First-principles data

Calculations on ordered AlAs0.25P0.25Sb0.5 (P-42m) with DFT-PBE yield an alloy formation enthalpy from the P-4m2 parent compounds Al2AsSb and Al2PSb of 1.135 meV per atom.